Computed values

## amorphous form of InGaZnO4, O atom (bonded to 2 In and 1 Ga; 3.22 Å from the defect) at an O vacancy (charge 0; the missing O was bonded to 2 In and 1 Ga; nearest metals Ga at 1.7 Å, In at 1.9 Å, In at 2.7 Å, In at 3.5 Å and In at 3.6 Å)
LAK on r2SCAN geometries results
remark: such values missed their lab check; a learned potential made the glass
quadrupole coupling C_Q of ¹⁷O: 5.09 MHz